gallium arsenide, As_{i}, charge 0, spin 1/2, about Cs symmetry, nucleus: As with 1 As at 2.38 Å and 3 Ga at 2.38 to 2.59 Å, part of the defect, 2.38 Å from the atom with the most spin
functional: DD-PBE0 on HSE06 geometries
remark: the isotropic part lacks core polarization
⁷⁵As isotropic hyperfine coupling constant a_iso: -30.7 MHz
axial hyperfine interaction parameter b for ⁷⁵As (where A∥ = a + 2b): 82.3 MHz